Within r²SCAN ΔSCF on r²SCAN+rVV10 geometries, a surface Ru atom (bonded to 9 Ru, and to N of the adsorbate; 0.1 Å above the adsorbate-free surface's top heavy atom) beside reacted SiMe3(NHSiMe3) (split into C5H16NSi2 (on Ru) and CH3 (on Ru)) on bare (0001)-oriented ruthenium surface (θ = 0.99 nm⁻²) (remark: its lab check passed, but had no case like this; other products may be lower) is found to have a Ru 3d5/2 BE (vs. E_F, one-point calibration to experiment) of 279.83 eV, a Ru 3d5/2 binding energy shift relative to the substrate peak of -0.16 eV, a Ru 3d5/2 CLS in the initial-state approximation, relative to the substrate peak of -0.14 eV and a core-hole screening contribution to the Ru 3d5/2 BE shift relative to the substrate signal of -0.02 eV.
A surface Ru atom (bonded to 6 Al and 4 Ru, and to Si of the adsorbate; level with the adsorbate-free surface's top heavy atom) beside intact adsorbed Si(OEt)4 on bare RuAl(110) (coverage 1.00 per nm²) was studied in PBEsol ΔSCF on r²SCAN+rVV10 geometries (remark: its lab check passed, but had no case like this; its calibration, in a metal, may not carry over; at best metastable, as a reacted form is lower), where its Ru 3d5/2 BE (vs. E_F, one-point calibration to experiment) equals 278.73 eV.